DFT results

OFR2 predicts that Ga7AlN4P4 in P3m1 (+1.12% shear strain between [0001] and [11-20]) has a strain energy of 0.328 meV/atom and a σ<sub>shear</sub> of 0.585 GPa. PET-OMat-S (machine-learned potential) gives PbMn<sub>2</sub>Cl<sub>6</sub> in P-31m (+2% axial strain along [0001] at fixed cross-section) a strain energy of 1.329 meV/atom and a uniaxial stress (+ tensile, − compressive) of 0.789 GPa. PET-OMAD-S (machine-learned potential) gives SrCaMg<sub>2</sub>Zn<sub>2</sub>Ge<sub>4</sub> in C222 (+2% axial strain along [001] at fixed cross-section) a strain energy of 2.066 meV/atom and a uniaxial stress (+ tensile, − compressive) of 1.521 GPa. r2SCAN meta-GGA gives Ba<sub>2</sub>La<sub>2</sub>Cu<sub>2</sub>Se<sub>3</sub>S<sub>3</sub> in Pm (+4.5% (001) biaxial strain, out-of-plane dimension fixed) a strain energy of 35.94 meV/atom and an average in-plane normal stress (+ tensile, − compressive) of 4.117 GPa.